ωB97M-V//ωB97X-D3(BJ) run on gas-phase ion-pair formation e⁻ + MeOCH2CH2OMe → CH3OCHCH2OCH3⁺ + H⁻ + e⁻, parent molecule: 1,2-dimethoxyethane (remark: not checked against measurements) finished: thermodynamic threshold (T = 0 K) = 9.51 eV
B2GP-PLYP-D3(BJ)//ωB97X-D3(BJ) run on gas-phase dissociative electron attachment e⁻ + SiH(OEt) → Si(OEt)⁻ + H (remark: not checked against measurements) finished: thermodynamic threshold (T = 0 K) = 2.71 eV